## α-cristobalite SiO2(101) surface with 4.9 single silanol groups per nm², band of the wag of CH2 bonded to C and N (2 modes per cell) at the reacting site after the step O-H* + SiMe3(NC4H8) → O-SiMe2(NC4H8)* + CH4, 1.6 nm² cell
PBEsol results
remark: not checked against measurements; the product may have lower forms
surface-normal component of the infrared intensity per cell: 39 km/mol